Simulation summary

## Cu3Ni2La in P6/mmm
r2SCAN results
formation energy from the elements: -0.20 eV atom⁻¹
expt.: formation enthalpy = -0.1857 eV/atom (298 K)